Calculated properties

At the transition-state theory on rev-vdW-DF2//r²SCAN+rVV10 (no better than guessing on published processes) level, the initial uptake of MoO2Cl2 with no inhibitor on W(110) (clean) vs. a-HfO2 (6.7 OH nm⁻²) (precursor pressure of 10 Pa) (remark: this method missed its lab check on sticking probabilities; first steps on ideal surfaces, not a film's selectivity; one patch of a glass that a learned potential made; this approach missed its lab check on selectivity; uptake on W(110) may be too high) shows a log10 of the uptake rate on W(110) over that on HfO2 (250 °C) of 0.0, a log10 of the uptake rate on W(110) over that on HfO2 (400 °C) of 0.1 and a log10 of the uptake rate on W(110) over that on HfO2 (550 °C) of 0.4.